{"formula": "Ti₂Ni₂Ga intermetallic", "sg": "P4/mbm, No. 127", "case": "(101) surface, 9.6 Å thick layer", "xc": "r²SCAN+rVV10", "DOS near EF (about ±0.2 eV) [states/eV per atom]": 0.696}
{"formula": "SrCuMnTe₃ (strontium copper manganese telluride)", "sg": "P2₁/m, No. 11", "case": "(001) surface, 9.0 Å thick layer", "xc": "DFT (PBEsol)", "DOS near EF (about ±0.2 eV) [states/eV per atom]": 0.395, "near-EF spin polarization [%]": 88.28, "maximum local spin moment [μ_B]": 3.900}
{"formula": "LiNi₂Si (lithium nickel silicide)", "sg": "Fm3̄m, No. 225", "xc": "r2SCAN meta-GGA", "DOS near EF (about ±0.2 eV) [states/eV per atom]": 0.569, "avg. Fermi velocity vF [10⁵ m/s]": 5.150}
{"formula": "SrAu₂Ge₂ (strontium gold germanide)", "sg": "P4/nmm, No. 129", "case": "(110) surface, 8.9 Å thick layer", "xc": "OFR2", "DOS near EF (about ±0.2 eV) [states/eV per atom]": 0.464}
{"formula": "FeRh₂In intermetallic", "sg": "Fm3̄m, No. 225", "case": "(110) surface, 8.7 Å thick layer", "xc": "r2SCAN meta-GGA", "DOS near EF (about ±0.2 eV) [states/eV per atom]": 0.472, "near-EF spin polarization [%]": -28.89, "maximum local spin moment [μ_B]": 3.492}
{"formula": "PtNiCu6", "sg": "C2/m", "case": "(010) surface, 3.6 Å film", "xc": "r2SCAN meta-GGA", "remark": "doubtful", "DOS near EF (about ±0.2 eV) [states/eV per atom]": 0.499}
{"formula": "Mg₃PtPd₂ intermetallic", "sg": "P4/mmm, No. 123", "case": "(110) surface, 12.7 Å thick layer", "xc": "vdW-DF-cx", "DOS near EF (about ±0.2 eV) [states/eV per atom]": 0.406}
{"formula": "TiMoN (titanium molybdenum nitride)", "sg": "I4₁md, No. 109", "case": "(110) surface, 7.4 Å thick layer", "xc": "WC", "DOS near EF (about ±0.2 eV) [states/eV per atom]": 0.855}